Simulation summary

HfO2 (amorphous, 6.7 surface F per nm²), reaction HfCl4 → HfCl3* + Cl*, 10 Pa gas pressure, 1.19 nm² cell by transition-state theory on optB88-vdW//r²SCAN+rVV10 (remark: r2SCAN+rVV10 missed its lab check on sticking probabilities; a lower path may exist; an unconfirmed saddle; includes a rearrangement of the surface; one patch of a glass that a learned potential made; the saddle may be that of another motion; the slab has a lower form; with estimated vibrations) => Arrhenius activation energy of the reaction from the adsorbed state (250 °C) 0.47 eV, log10 of the rate constant of the reaction from the adsorbed state in s⁻¹ (250 °C) 8.2, log10 of the forward rate per site in s⁻¹, ignoring the reverse reaction (250 °C) 4.1